Calculated properties

* CaCu2Ge2 [I4/mmm]: DFT (r2SCAN) resistivity at 300 K of a square wire 8 nm wide in r2SCAN 16.7 μΩ cm
* ScCd3 [P63/mmc]: DFT (r2SCAN) resistivity at 300 K of a square wire 8 nm wide in r2SCAN 34.4 μΩ cm